the reaction Ru(dmbd)(CO)3* → Ru(dmbd)(CO)2* + CO* on Al-terminated RuAl(100) precovered with 1.9 CH3CH(CH2)CH3 per nm² (1.61 nm² cell, dmbd: 2,3-dimethylbutadiene) was studied in RPBE//rev-vdW-DF2 (remark: the saddle has no imaginary mode on a rigid slab), where its difference in gas-referenced transition-state energy between the covered and clean surfaces (covered − clean) equals 0.06 eV.
Within rev-vdW-DF2, the reaction AlCl3* → AlCl2* + Cl* on Al-terminated Al3Ti(110) precovered with 6.4 I per nm² (1.4 nm² cell) (remark: this method missed its lab check on clean surfaces' barriers; the layer has a lower arrangement that the search missed; the saddle has no imaginary mode on a rigid slab; getting through the layer probably has a higher barrier; the saddle is mainly another motion than the bond's breaking; it binds differently on the clean surface) is found to have a difference in gas-referenced transition-state energy between the covered and clean surfaces (covered − clean) of 2.42 eV.
Within RPBE//rev-vdW-DF2, the elementary step MoF5* → MoF4* + F* on the Si termination of tetragonal MoSi2(112) at 5.6 nm⁻² I precoverage (supercell area of 1.24 nm²) (remark: the surface itself rearranges; the layer rearranges into a higher form than its reference, and a lower one may exist; the search may have missed a lower arrangement of the layer; it binds differently on the clean surface; further bonds break past the saddle) is found to have a difference in gas-referenced transition-state energy between the covered and clean surfaces (covered − clean) of 3.42 eV.
the reaction HCOOH* → HCOO* + H* on Ru(0001) precovered with 1.3 hfac per nm² (1.59 nm² cell, hfac: hexafluoroacetylacetonate) was studied in RPBE//rev-vdW-DF2 (remark: the clean surface's cell may differ in width), where its difference in gas-referenced transition-state energy between the covered and clean surfaces (covered − clean) equals 0.05 eV.
Within RPBE//rev-vdW-DF2, the reaction Rh(acac)(cod)* → Rh(cod)* + acac* on Rh(111) precovered with 4.5 C2H5 per nm² (1.57 nm² cell, acac: acetylacetonate, cod: 1,5-cyclooctadiene) (remark: the barrier may be too high, as the path starts above the reactants' lowest state; it binds differently on the clean surface; the clean surface's value is doubtful) is found to have a difference in gas-referenced transition-state energy between the covered and clean surfaces (covered − clean) of 4.85 eV.
Within optB88-vdW//rev-vdW-DF2, the reaction SiH4* + F* → SiH3* + HF* on Si-terminated TaSi2(10-12) precovered with 15.7 F per nm² (1.53 nm² cell) (remark: the same calculation in rev-vdW-DF2 missed its lab check on clean surfaces' barriers; the layer has a lower arrangement that the search missed; the surface itself rearranges; the layer rearranges into a lower form than its reference; the search may have missed a lower arrangement of the layer; may include a further rebuilding of the surface; a lower path, on which other bonds change too, may exist; it binds differently on the clean surface) is found to have a difference in gas-referenced transition-state energy between the covered and clean surfaces (covered − clean) of 1.01 eV.
the reaction H2* → 2 H* on Al/Rh-terminated RhAl(110) precovered with 13.8 H per nm² (1.01 nm² cell) was studied in RPBE//rev-vdW-DF2 (remark: getting through the layer probably has a higher barrier; it binds differently on the clean surface), where its difference in gas-referenced transition-state energy between the covered and clean surfaces (covered − clean) equals 0.59 eV.
the reaction Ir(EtCp)(chd)* + O* → Ir(cyclo[C(CHCH3)CHCHCHCH])(chd)* + OH* on Ir(111) precovered with 7.4 O per nm² (1.61 nm² cell, chd: 1,3-cyclohexadiene) was studied in r2SCAN+rVV10//rev-vdW-DF2 (remark: the same calculation in rev-vdW-DF2 missed its lab check on clean surfaces' barriers; it binds differently on the clean surface; the clean surface's cell may differ in width), where its difference in gas-referenced transition-state energy between the covered and clean surfaces (covered − clean) equals 0.51 eV.
Al(CH3)2Cl* dissociation to Al(CH3)Cl* + CH3* on Sc-precovered Al3Sc(111) (Al/Sc termination, 10.3 Sc adatoms nm⁻²) (supercell area of 1.16 nm²) was studied in RPBE//rev-vdW-DF2 (remark: the barrier may be too high, as the path starts above the reactants' lowest state; the clean surface's value is doubtful), where its difference in gas-referenced transition-state energy between the covered and clean surfaces (covered − clean) equals -1.30 eV.
Within optB88-vdW//rev-vdW-DF2, the decomposition of adsorbed SiH3Cl to adsorbed SiH3 and adsorbed Cl on silicon-terminated NbSi2(10-12) with 13.7 preadsorbed silicon atoms per square nanometer (supercell area of 1.53 nm²) (remark: the same calculation in rev-vdW-DF2 missed its lab check on clean surfaces' barriers; the layer has a lower arrangement that the search missed; it binds differently on the clean surface) is found to have a difference in gas-referenced transition-state energy between the covered and clean surfaces (covered − clean) of 0.72 eV.
the dissociation of adsorbed H2 into 2 H adatoms on Mo(110) with NH preadsorbed at 12.5 nm⁻² (supercell area of 1.12 nm²) was studied in r2SCAN+rVV10//rev-vdW-DF2 (remark: the same calculation in rev-vdW-DF2 missed its lab check on clean surfaces' barriers; it binds differently on the clean surface; the top lies below the separated reactants or products), where its difference in gas-referenced transition-state energy between the covered and clean surfaces (covered − clean) equals 0.28 eV.
the reaction Si3H8* → SiH3SiH2SiH2* + H* on Ni/Si-terminated NiSi(111) precovered with 1.7 CH2CHCH2 per nm² (1.16 nm² cell) was studied in rev-vdW-DF2 (remark: this method missed its lab check on clean surfaces' barriers; the saddle has no imaginary mode on a rigid slab; the saddle is mainly another motion than the bond's breaking; it binds differently on the clean surface), where its difference in gas-referenced transition-state energy between the covered and clean surfaces (covered − clean) equals 0.11 eV.
Within rev-vdW-DF2, the reaction MoO* → Mo* + O* on Si-terminated Mo3Si(110) precovered with 14.8 Si per nm² (supercell area of 1.35 nm²) (remark: this method missed its lab check on clean surfaces' barriers; the layer has a lower arrangement that the search missed; the barrier may be too high, as the path starts above the reactants' lowest state; the saddle has no imaginary mode on a rigid slab; a lower path, on which other bonds change too, may exist) is found to have a difference in gas-referenced transition-state energy between the covered and clean surfaces (covered − clean) of -0.51 eV.
the reaction AlI3* → AlI2* + I* on Al/Ir-terminated IrAl(110) precovered with 7.8 Cl per nm² (1.02 nm² cell) was studied in rev-vdW-DF2 (remark: this method missed its lab check on clean surfaces' barriers; the barrier may be too high, as the path starts above the reactants' lowest state; the saddle is mainly another motion than the bond's breaking; it binds differently on the clean surface), where its difference in gas-referenced transition-state energy between the covered and clean surfaces (covered − clean) equals 2.98 eV.
the reaction Pt(CH2CHCH2)2* → Pt(CH2CHCH2)* + CH2CHCH2* on Si-terminated PtSi(011) (axes b < a < c) precovered with 17.7 Pt per nm² (supercell area of 1.58 nm²) was studied in RPBE//rev-vdW-DF2 (remark: the surface itself rearranges; it binds differently on the clean surface), where its difference in gas-referenced transition-state energy between the covered and clean surfaces (covered − clean) equals 0.61 eV.
Within optB88-vdW//rev-vdW-DF2, the reaction Cu(hfac)(cod)* → Cu(cyclo[CH2CH2CHCHCH2CHCHCH])(hfac)* + H* on Al-terminated θ-CuAl2(001) precovered with 21.9 Cu per nm² (1.83 nm² cell, cod: 1,5-cyclooctadiene, hfac: hexafluoroacetylacetonate) (remark: the same calculation in rev-vdW-DF2 missed its lab check on clean surfaces' barriers; the barrier may be far too high, as the path may not begin at the reactant's lowest pose; counts from the reactant's rearranged layer; the top may be too high, as its layer is in a higher form than the reactant's; the layer is metastable; it binds differently on the clean surface) is found to have a difference in gas-referenced transition-state energy between the covered and clean surfaces (covered − clean) of 1.08 eV.
Within RPBE//rev-vdW-DF2, H transfer to the surface (Ti(CH3)Cl3* → Ti(CH2)Cl3* + H*) on the Si-terminated C54-TiSi2(111) slab with a preadsorbed Si adlayer of 8.8 atoms nm⁻² (supercell area of 1.36 nm²) (remark: the clean surface was searched harder than the layer; only an estimate, as no saddle converged) is found to have a difference in gas-referenced transition-state energy between the covered and clean surfaces (covered − clean) of 0.14 eV.
Within RPBE//rev-vdW-DF2, the reaction Co(tmeda)Cl2* → Co(CH3N(CH2)CH2CH2N(CH3)CH3)Cl2* + H* on Si-terminated CoSi2(111) precovered with 6.1 Co per nm² (1.49 nm² cell, tmeda: tetramethylethylenediamine) (remark: the barrier may be too high, as the path starts above the reactants' lowest state; the clean surface was searched harder than the layer; the clean surface's value is doubtful; it binds differently on the clean surface) is found to have a difference in gas-referenced transition-state energy between the covered and clean surfaces (covered − clean) of 0.07 eV.
the reaction NiCp(NO)* → Ni(cyclo[CCHCHCHCH])(NO)* + H* on Ni-terminated δ-Ni2Si(100) (axes b < a < c) precovered with 4.8 I per nm² (supercell area of 1.05 nm²) was studied in rev-vdW-DF2 (remark: this method missed its lab check on clean surfaces' barriers; it binds differently on the clean surface), where its difference in gas-referenced transition-state energy between the covered and clean surfaces (covered − clean) equals 1.78 eV.
Within r2SCAN+rVV10//rev-vdW-DF2, the cleavage of Si3H8* into SiH3SiHSiH3* and H* on the (100) face of Co/Si-terminated CoSi predosed with 1.3 iPr-amd per square nanometre (1.56 nm² cell, iPr-amd: N,N'-diisopropylacetamidinate) (remark: the same calculation in rev-vdW-DF2 missed its lab check on clean surfaces' barriers; the slab's lower magnetic state isn't used; the clean surface's cell may differ in width; the clean surface's value is doubtful) is found to have a difference in gas-referenced transition-state energy between the covered and clean surfaces (covered − clean) of 0.22 eV.
the reaction SiH3N(CH3)2* → SiH2N(CH3)2* + H* on Si-terminated tetragonal WSi2(112) precovered with 6.4 Br per nm² (1.24 nm² cell) was studied in optB88-vdW//rev-vdW-DF2 (remark: the same calculation in rev-vdW-DF2 missed its lab check on clean surfaces' barriers; the layer has a lower arrangement that the search missed; the surface itself rearranges; the layer rearranges into a higher form than its reference, and a lower one may exist; DFT didn't follow the whole path; it binds differently on the clean surface), where its difference in gas-referenced transition-state energy between the covered and clean surfaces (covered − clean) equals 1.54 eV.
the transfer of one chlorine atom from Al(CH3)2Cl* to the surface, leaving Al(CH3)2*, on CoAl(110) (Al/Co-terminated, 6.6 preadsorbed CH3/nm²) (supercell area of 0.91 nm²) was studied in RPBE//rev-vdW-DF2 (remark: the barrier may be too high, as the path starts above the reactants' lowest state; the saddle has no imaginary mode on a rigid slab; the layer rearranges into a higher form than its reference, and a lower one may exist; the clean surface's value is doubtful), where its difference in gas-referenced transition-state energy between the covered and clean surfaces (covered − clean) equals 2.58 eV.
Within RPBE//rev-vdW-DF2, the reaction AlH3(N(CH3)3)* → AlH2(N(CH3)3)* + H* on Al-terminated Al3Ta(110) precovered with 17.2 Al per nm² (supercell area of 1.4 nm²) (remark: the clean surface's value is doubtful) is found to have a difference in gas-referenced transition-state energy between the covered and clean surfaces (covered − clean) of 0.98 eV.